DFT results

HSE06-D3(BJ)//r2SCAN+rVV10 gives the etch step (*O)2SiF2 + CF3(g) → (*O)SiF2• + *OCF3 (CF3• breaking the Si-O back bond, from the O side; once the site has reacted with 1 HF) on F-terminated α-cristobalite SiO₂(101) (4.9 F nm⁻²) (1.63 nm² supercell) (remark: not checked against measurements; other bonds change too) a reaction energy from separated reactants to product of 0.07 eV.